Simulation summary

Ba3Pd9Sn2 (Immm, No. 71); r2SCAN; resistivity times mean free path along worst axis: 102 ×10⁻¹⁶ Ω m²
AgBa6Pd2 (P-31m, No. 162); r2SCAN; resistivity times mean free path along worst axis: 48.5 ×10⁻¹⁶ Ω m²
Fe4Ge4U3 (Immm, No. 71); r2SCAN; resistivity times mean free path along worst axis: 28.4 ×10⁻¹⁶ Ω m²; spin polarisation of current: 35 %
AlAm3S6 (Cmc2_1, No. 36); r2SCAN; resistivity times mean free path along worst axis: 381 ×10⁻¹⁶ Ω m²; spin polarisation of current: 100 %
SrNiIrCu (R3m); r2SCAN; resistivity times mean free path along worst axis: 94.5 ×10⁻¹⁶ Ω m²
Sr2IrPd3As4 (P-4m2); r2SCAN; resistivity times mean free path along worst axis: 78.3 ×10⁻¹⁶ Ω m²; spin polarisation of current: 2 %
Ge3LaPt2 (I4/mmm, No. 139); r2SCAN; resistivity times mean free path along worst axis: 25.4 ×10⁻¹⁶ Ω m²
AlCa3Si3 (C2/m, No. 12); r2SCAN; resistivity times mean free path along worst axis: 91.2 ×10⁻¹⁶ Ω m²
Zr4GaSn (P4/mcc); r2SCAN; resistivity times mean free path along worst axis: 18.1 ×10⁻¹⁶ Ω m²
Co2Hf2Ni (Immm, No. 71); r2SCAN; resistivity times mean free path along worst axis: 19.7 ×10⁻¹⁶ Ω m²
Pd3Pt2Rh2 (C2/m, No. 12); r2SCAN; resistivity times mean free path along worst axis: 9.86 ×10⁻¹⁶ Ω m²; spin polarisation of current: 15 %
Au2CaMgSb2 (Pm, No. 6); r2SCAN; resistivity times mean free path along worst axis: 238 ×10⁻¹⁶ Ω m²
Au4GeIn (C2/m, No. 12); r2SCAN; resistivity times mean free path along worst axis: 29.7 ×10⁻¹⁶ Ω m²
OSi2Sr2Y2 (I4/mmm, No. 139); r2SCAN; resistivity times mean free path along worst axis: 399 ×10⁻¹⁶ Ω m²
Al3CZr5 (P6_3/mcm, No. 193); r2SCAN; resistivity times mean free path along worst axis: 41.8 ×10⁻¹⁶ Ω m²
Ag8Sr3Zn3 (C2/m, No. 12); r2SCAN; resistivity times mean free path along worst axis: 23.7 ×10⁻¹⁶ Ω m²